First-principles data

monoclinic TaNb₄N₅ (Cm, No. 8), uniaxial strain ∥ [001]: -3%, transverse dimensions constant
functional: PET-MAD-S 1.6 (machine-learned potential)
energy difference ΔE with respect to the unstrained lattice: 18.38 meV atom⁻¹
tension-positive uniaxial stress: -18.68 GPa

orthorhombic In₃GaAsSb₃ (Pmm2, No. 25), applied [100]–[010] shear of +5.4%
functional: r2SCAN
energy difference ΔE with respect to the unstrained lattice: 4.850 meV atom⁻¹
shear stress: 0.932 GPa

cubic Ba₃SrTe₄ (Pm3̄m, No. 221), +1% strain applied along the [110] axis
functional: MACE-MPA-0 (machine-learned potential)
energy difference ΔE with respect to the unstrained lattice: 0.533 meV atom⁻¹
tension-positive uniaxial stress: 0.399 GPa

monoclinic SnGe₃S₄ (C2/m, No. 12), -3% biaxial (001) strain at constant perpendicular cell length
functional: PBEsol
energy difference ΔE with respect to the unstrained lattice: 21.61 meV atom⁻¹
average in-plane stress (tensile positive): -5.599 GPa

rhombohedral K₂BiSbO₆ (R3, No. 146), under biaxial strain of -1.5% in the (101̄0) plane
functional: PBE
energy difference ΔE with respect to the unstrained lattice: 2.669 meV atom⁻¹
average in-plane stress (tensile positive): -1.500 GPa

tetragonal MoWO₆ (P4mm, No. 99), under biaxial strain of -1.2% in the (110) plane
functional: WC
remark: doubtful: the cells may differ in a second way, such as a distortion that only some of them made, so their differences needn't come from the stated change
energy difference ΔE with respect to the unstrained lattice: 5.119 meV atom⁻¹

WMoS₄, atomically thin sheet, uniaxially strained in-plane by -0.75%, normal to a shortest lattice vector
functional: GFN1-xTB (tight binding)
energy difference ΔE with respect to the unstrained lattice: 0.508 meV atom⁻¹
uniaxial stress (tension positive): -0.729 N/m

In4N3As (Amm2), +1% biaxial strain in the (010) plane
functional: GFN1-xTB (tight binding)
energy difference ΔE with respect to the unstrained lattice: 1.109 meV atom⁻¹
average in-plane stress (tensile positive): 0.915 GPa

Mg7Li (P-6m2), -1.5% biaxial strain in the (0001) plane, other dimensions held
functional: PET-MAD-S 1.6 (machine-learned potential)
energy difference ΔE with respect to the unstrained lattice: 3.011 meV atom⁻¹
average in-plane stress (tensile positive): -1.489 GPa

monoclinic In₂SbBi (P2₁/m, No. 11), under biaxial strain of +1.6% in the (001) plane
functional: PBEsol
remark: doubtful
energy difference ΔE with respect to the unstrained lattice: 2.476 meV atom⁻¹

2H-silver, under biaxial strain of -1.2% in the (0001) plane
functional: PBE
remark: doubtful
energy difference ΔE with respect to the unstrained lattice: 2.979 meV atom⁻¹

rhombohedral Ga₆AlP₃As₄ (R3m, No. 160), +3% strain applied along the [112̄0] axis
functional: GFN1-xTB (tight binding)
energy difference ΔE with respect to the unstrained lattice: 5.266 meV atom⁻¹
tension-positive uniaxial stress: 2.397 GPa